Calculated properties

* NbVO<sub>5</sub> (Pnma), bromine atom occupying an oxygen lattice site (site 3 of 4), 1/20 substitution: mBEEF total spin moment per cell 0.917 μB, largest single-site spin moment (m<sub>max</sub>) 0.184 μB
* Mg<sub>2</sub>AgAlTe<sub>4</sub> (I-42m), titanium atom occupying an aluminum lattice site, 1/5 substitution: PBEsol+SOC total spin moment per cell 1.003 μB, largest single-site spin moment (m<sub>max</sub>) 0.876 μB, maximum magnitude of the site-projected orbital moment 0.023 μB
* Mg<sub>4</sub>HfSnO<sub>8</sub> (F-43m), antimony atom occupying a tin lattice site, 1/4 substitution: r²SCAN total spin moment per cell 1 μB, largest single-site spin moment (m<sub>max</sub>) 0.144 μB
* Ba<sub>3</sub>SSe<sub>2</sub> (P-3m1), nitrogen atom occupying a sulfur lattice site, 1/4 substitution: DFT-LDA total spin moment per cell 1 μB, largest single-site spin moment (m<sub>max</sub>) 0.809 μB
* HfGeO<sub>4</sub> (P4/nbm), yttrium atom occupying a hafnium lattice site, 1/8 substitution: r2SCAN+D3(BJ)-ATM total spin moment per cell 1 μB, largest single-site spin moment (m<sub>max</sub>) 0.036 μB
* 2H-WSe<sub>2</sub> (P6<sub>3</sub>/mmc), cerium atom occupying a tungsten lattice site, 1/8 substitution: rVV10 (remark: doubtful: the moment doesn't fit the electron count, so bands are partly filled on this k-mesh) total spin moment per cell 1.062 μB, largest single-site spin moment (m<sub>max</sub>) 0.151 μB
* Hg<sub>3</sub>Zn<sub>5</sub>S<sub>7</sub>Se (P3m1), neutral zinc vacancy (site 5 of 5), supercell of 48 atoms: optPBE-vdW (remark: doubtful: the moment doesn't fit the electron count, so bands are partly filled on this k-mesh) total spin moment per cell 0.678 μB, largest single-site spin moment (m<sub>max</sub>) 0.070 μB
* RbK2LaI6 (rubidium potassium lanthanum iodide) (R3, rhombohedral), neutral K vacancy defect (site 1 of 2), 30-atom supercell: SCAN+rVV10 total spin moment per cell 1 μB, largest single-site spin moment (m<sub>max</sub>) 0.128 μB
* Ga6AlAs7 (R3), neutral As vacancy (site 3 of 3), 42-atom cell: GAM (remark: doubtful) total spin moment per cell 0.457 μB, largest single-site spin moment (m<sub>max</sub>) 0.056 μB
* MgLa2GeO6 (R-3), W substituting for La, 1 in 6: r²SCAN total spin moment per cell 3 μB, largest single-site spin moment (m<sub>max</sub>) 2.237 μB
* AlB<sub>6</sub>N<sub>7</sub> (C2), neutral aluminum vacancy, supercell of 56 atoms: GGA-PBEsol total spin moment per cell 3 μB, largest single-site spin moment (m<sub>max</sub>) 0.398 μB
* CaIrO3 (P6322), Cr substituting for Ir, 1 in 6: HSE total spin moment per cell 1 μB, largest single-site spin moment (m<sub>max</sub>) 2.165 μB
* Ba<sub>2</sub>Mg<sub>2</sub>Sb<sub>3</sub> (P-1), neutral magnesium vacancy (site 1 of 2), supercell of 28 atoms: GGA-PBEsol (remark: doubtful: the moment doesn't fit the electron count, so bands are partly filled on this k-mesh) total spin moment per cell 0.914 μB, largest single-site spin moment (m<sub>max</sub>) 0.142 μB
* Na2HgBr4 (Cmmm), neutral Hg-on-Na antisite, 28-atom cell: r²SCAN total spin moment per cell 1 μB, largest single-site spin moment (m<sub>max</sub>) 0.454 μB
* SnSi<sub>11</sub> (Pm), neutral silicon vacancy (site 8 of 11), supercell of 24 atoms: HSE (remark: doubtful) total spin moment per cell 0.250 μB, largest single-site spin moment (m<sub>max</sub>) 0.037 μB
* CaMg<sub>5</sub>Se<sub>6</sub> (C2/m), neutral magnesium vacancy (site 3 of 3), supercell of 36 atoms: DFT-LDA (remark: doubtful) total spin moment per cell 0.324 μB, largest single-site spin moment (m<sub>max</sub>) 0.047 μB
* Cu2ZnSnS4 (I-42m), Cr substituting for Zn, 1 in 5: mBEEF total spin moment per cell 4 μB, largest single-site spin moment (m<sub>max</sub>) 3.667 μB
* Zn<sub>2</sub>SnSiN<sub>4</sub> (I-4), neutral antisite zinc on the silicon sublattice, supercell of 40 atoms: optB86b-vdW (remark: doubtful: the moment doesn't fit the electron count, so bands are partly filled on this k-mesh) total spin moment per cell 1.187 μB, largest single-site spin moment (m<sub>max</sub>) 0.114 μB
* Cs2CO3 (P21/c), P substituting for O (site 1 of 3), 1 in 12: MGGAC total spin moment per cell 1.003 μB, largest single-site spin moment (m<sub>max</sub>) 0.369 μB
* InAlB<sub>2</sub>N<sub>4</sub> (Pm), neutral boron vacancy (site 1 of 2), supercell of 32 atoms: TASK total spin moment per cell 3 μB, largest single-site spin moment (m<sub>max</sub>) 0.297 μB
* Rb<sub>4</sub>Au<sub>2</sub>SbBi (Amm2), cadmium atom occupying a gold lattice site, 1/8 substitution: GGA-PBEsol (remark: doubtful) total spin moment per cell 0.250 μB, largest single-site spin moment (m<sub>max</sub>) 0.025 μB
* InO (I4/mmm), Pb substituting for In, 5.56% Pb: DFT-LDA (remark: doubtful) total spin moment per cell 0.234 μB, largest single-site spin moment (m<sub>max</sub>) 0.081 μB
* ScSb<sub>3</sub>Se<sub>6</sub> (Cm), neutral antimony vacancy (site 1 of 3), supercell of 30 atoms: r2SCAN0 (remark: doubtful) total spin moment per cell 1 μB, largest single-site spin moment (m<sub>max</sub>) 0.131 μB
* Rb<sub>6</sub>HgS<sub>4</sub> (P6<sub>3</sub>mc), aluminum atom occupying a mercury lattice site, 1/4 substitution: vdW-DF-C09 (remark: doubtful: the moment doesn't fit the electron count, so bands are partly filled on this k-mesh) total spin moment per cell 0.556 μB, largest single-site spin moment (m<sub>max</sub>) 0.072 μB
* WMoSe<sub>4</sub> (R3m), neutral antisite molybdenum on the selenium sublattice (site 4 of 4), supercell of 24 atoms: DFT-LDA total spin moment per cell 2.001 μB, largest single-site spin moment (m<sub>max</sub>) 1.525 μB
* M-YTaO4 (C2/c), Sr substituting for Y, 1 in 4: GGA-PBEsol (remark: doubtful) total spin moment per cell 0.345 μB, largest single-site spin moment (m<sub>max</sub>) 0.046 μB
* Ba<sub>4</sub>GeBr<sub>4</sub> (C2/m), neutral barium vacancy (next to 5 Br and 1 Ge), supercell of 27 atoms: r²SCAN (remark: doubtful: the moment doesn't fit the electron count, so bands are partly filled on this k-mesh) total spin moment per cell 1 μB, largest single-site spin moment (m<sub>max</sub>) 0.518 μB
* Fr2ScInCl6 (Fm-3m), neutral Sc interstitial, 30-atom cell: GGA-PBEsol total spin moment per cell 3.003 μB, largest single-site spin moment (m<sub>max</sub>) 1.006 μB
* monoclinic HfO<sub>2</sub> (P2<sub>1</sub>/c), cadmium atom occupying a hafnium lattice site, with 25% cadmium: GGA-PBEsol total spin moment per cell 2 μB, largest single-site spin moment (m<sub>max</sub>) 0.391 μB
* UCu<sub>2</sub>P<sub>2</sub>O<sub>10</sub> (C2/m), neutral oxygen vacancy (site 1 of 4), supercell of 30 atoms: PBEsol+SOC total spin moment per cell 0.011 μB, largest single-site spin moment (m<sub>max</sub>) 0.580 μB, maximum magnitude of the site-projected orbital moment 0.058 μB
* MgPb3Sn2S6 (P3m1), Cl substituting for S (site 6 of 6), 1 in 18: r2SCAN+rVV10 (remark: doubtful: the moment doesn't fit the electron count, so bands are partly filled on this k-mesh) total spin moment per cell 0.625 μB, largest single-site spin moment (m<sub>max</sub>) 0.029 μB
* NaScP<sub>2</sub>S<sub>6</sub> (Fdd2), germanium atom occupying a phosphorus lattice site, with 25% germanium: r²SCAN (remark: doubtful) total spin moment per cell 0.333 μB, largest single-site spin moment (m<sub>max</sub>) 0.053 μB